{"formula": "[Pt(C₂HO₄)(H₂O)₃]⁺(aq)", "case": "square planar, singlet, ligand bound by 1 carboxyl O, protonated at carboxyl O; ligand, in any protonation state: oxalate", "xc": "ωB97M-V/SMD//B3LYP-D4 with no outer waters", "intrinsic atomic orbital charge on Pt [e]": 0.95, "intrinsic atomic orbital charge on the oxalate ligand [e]": -0.60, "mean intrinsic atomic orbital charge per water ligand [e]": 0.22, "intrinsic atomic orbital charge on the most positive H [e]": 0.457}